DFT results

Formula  Case  Functional  Remark  Lower limit of log10 of the uptake rate on Mo(110) over that on ZrO2 (150 °C)  Lower limit of log10 of the uptake rate on Mo(110) over that on ZrO2 (250 °C)  Lower limit of log10 of the uptake rate on Mo(110) over that on ZrO2 (350 °C)  Upper limit of log10 of the uptake rate on Mo(110) over that on ZrO2 (150 °C)  Upper limit of log10 of the uptake rate on Mo(110) over that on ZrO2 (250 °C)  Upper limit of log10 of the uptake rate on Mo(110) over that on ZrO2 (350 °C)
bare Mo(110) versus hydroxylated monoclinic ZrO2(-111), with 4.5 bridging OH per nm²  initial uptake of Mo(CO)6 with no inhibitor, precursor at 10 Pa  transition-state theory on rev-vdW-DF2//r2SCAN+rVV10 (no better than guessing on published processes)  this method missed its lab check on sticking probabilities; first steps on ideal surfaces, not a film's selectivity; the limits are for a further step that takes 1 s or no time; this approach missed its lab check on selectivity; uptake on Mo(110) may be too high  9.8  8.8  8.1  12.1  10.7  9.6